Calculated properties

Formula, System, Method, Remark, Result
2×1 Si(001) surface (clean except at the reaction site), "gain peak (mostly the Si-H stretch of SiH bonded to Ge and two Si) in the infrared difference spectrum (after less before, reacting groups only, field normal to the surface, 20 cm-1 line width) of the step SiH2* → SiH* + H* (bridging neighbouring atoms of two dimers in one row (Si and Ge)), 2.4 nm² cell", r2SCAN+rVV10, the product may have lower forms, harmonic normal-mode frequency 2086 cm^-1
amorphous SiO2 surface with 4.1 OH groups per nm², "band of the O-H stretch of OH bonded to Si (2 modes per cell), 1.5 nm² cell", r2SCAN+rVV10, "such values missed their lab check in r2SCAN+rVV10; one small patch, and a learned potential made the glass", intensity-weighted mean harmonic frequency 3846 cm^-1; anharmonic wavenumber estimated from a Morse potential 3660 cm^-1; harmonic vibrational frequency upon H-to-D isotopic substitution 2801 cm^-1